* RuO4 adsorbed on α-quartz SiO2(0001) with 9.7 geminal silanols per nm², coverage 0.70 per nm², intact: rev-vdW-DF2//r2SCAN+rVV10 (remark: the same calculation in r2SCAN+rVV10 missed its lab check) adsorption energy, defined as E(adsorbate/surface) − E(surface) − E(free adsorbate) -0.27 eV